First-principles data

1. gaseous TaFCl4⁻, doublet, anion of: tetrachlorofluorotantalum: ωB97X-D3(BJ) lowest Hirshfeld atomic spin density among the Cl atoms 0.05, maximum Hirshfeld net spin (α − β) at any one chlorine centre 0.06
2. gaseous Si(iPr)Cl3⁻, doublet, anion of: trichloro(isopropyl)silane: ωB97X-D3(BJ) lowest Hirshfeld atomic spin density among the Cl atoms 0.05, maximum Hirshfeld net spin (α − β) at any one chlorine centre 0.18
3. gaseous Mo(CF3)Cl5⁻, doublet, anion of: pentachloro(trifluoromethyl)molybdenum: ωB97X-D3(BJ) lowest Hirshfeld atomic spin density among the Cl atoms 0.00, maximum Hirshfeld net spin (α − β) at any one chlorine centre 0.06
4. gaseous TaHCl4⁻, doublet, anion of: tetrachlorohydridotantalum: ωB97X-D3(BJ) lowest Hirshfeld atomic spin density among the Cl atoms 0.01, maximum Hirshfeld net spin (α − β) at any one chlorine centre 0.08
5. gaseous Ge(CH2Ph)Cl3⁻, doublet, anion of: (benzyl)trichlorogermane: ωB97X-D3(BJ) lowest Hirshfeld atomic spin density among the Cl atoms 0.07, maximum Hirshfeld net spin (α − β) at any one chlorine centre 0.20
6. gaseous ReO2Cl3⁺, doublet, cation of: trichlorodioxorhenium: ωB97X-D3(BJ) lowest Hirshfeld atomic spin density among the Cl atoms 0.00, maximum Hirshfeld net spin (α − β) at any one chlorine centre 0.52
7. gaseous WFCl3⁺, doublet, cation of: trichlorofluorotungsten: ωB97X-D3(BJ) lowest Hirshfeld atomic spin density among the Cl atoms 0.05, maximum Hirshfeld net spin (α − β) at any one chlorine centre 0.10
8. gaseous RuMeCl2⁻, triplet, anion of: dichloro(methyl)ruthenium: ωB97X-D3(BJ) lowest Hirshfeld atomic spin density among the Cl atoms 0.07, maximum Hirshfeld net spin (α − β) at any one chlorine centre 0.09
9. gaseous MoMeCl3⁻, quartet, anion of: trichloro(methyl)molybdenum: ωB97X-D3(BJ) lowest Hirshfeld atomic spin density among the Cl atoms 0.12, maximum Hirshfeld net spin (α − β) at any one chlorine centre 0.13
10. gaseous B(iPr)Cl2⁺, doublet, cation of: dichloro(isopropyl)borane: ωB97X-D3(BJ) lowest Hirshfeld atomic spin density among the Cl atoms 0.08, maximum Hirshfeld net spin (α − β) at any one chlorine centre 0.12
11. gaseous TaF2Cl3⁺, doublet, cation of: trichlorodifluorotantalum: ωB97X-D3(BJ) lowest Hirshfeld atomic spin density among the Cl atoms 0.00, maximum Hirshfeld net spin (α − β) at any one chlorine centre 0.50
12. gaseous TaOCl3⁺, doublet, cation of: trichlorooxotantalum: ωB97X-D3(BJ) lowest Hirshfeld atomic spin density among the Cl atoms 0.01, maximum Hirshfeld net spin (α − β) at any one chlorine centre 0.07
13. gaseous Ta(NtBu)Cl3⁻, doublet, anion of: (tert-butylimido)trichlorotantalum: ωB97X-D3(BJ) lowest Hirshfeld atomic spin density among the Cl atoms 0.02, maximum Hirshfeld net spin (α − β) at any one chlorine centre 0.08
14. gaseous NbFCl4⁺, doublet, cation of: tetrachlorofluoroniobium: ωB97X-D3(BJ) lowest Hirshfeld atomic spin density among the Cl atoms 0.00, maximum Hirshfeld net spin (α − β) at any one chlorine centre 0.50
15. gaseous WSCl3, name: trichlorosulfidotungsten: ωB97X-D3(BJ) lowest Hirshfeld atomic spin density among the Cl atoms 0.03, maximum Hirshfeld net spin (α − β) at any one chlorine centre 0.10
16. gaseous NbOCl3⁻, doublet, anion of: trichlorooxoniobium: ωB97X-D3(BJ) lowest Hirshfeld atomic spin density among the Cl atoms 0.03, maximum Hirshfeld net spin (α − β) at any one chlorine centre 0.08
17. gaseous WH2Cl4⁺, doublet, rearranged, cation of: tetrachlorodihydridotungsten: ωB97X-D3(BJ) lowest Hirshfeld atomic spin density among the Cl atoms 0.04, maximum Hirshfeld net spin (α − β) at any one chlorine centre 0.10
18. gaseous MoF2Cl3, name: trichlorodifluoromolybdenum: ωB97X-D3(BJ) lowest Hirshfeld atomic spin density among the Cl atoms 0.07, maximum Hirshfeld net spin (α − β) at any one chlorine centre 0.08